Computed values

ordered Zr₀.₅Ti₁.₅N (space group Imma) was studied in HSE12+SOC, where its V/N equals 13.0 Å³/atom.
Ba₂RhNbO₆ (barium rhodium niobium oxide) (space group Fm3̄m) was studied in r2SCAN, where its V/N equals 13.3 Å³/atom.